First-principles data

At the optB86b-vdW level, SbTeBr in P3m1 shows a V/N of 32.9 Å3/atom. According to DFT (PBEsol), Tl5BiTe4 in C2/m, monoclinic has a V/N of 34.5 Å3/atom.